First-principles data

cubic Rb₂AcOsO₆ (Fm3̄m), Sr_{Rb}, 1 in 8 by DFT (PBEsol) -> substitution energy -2.2 eV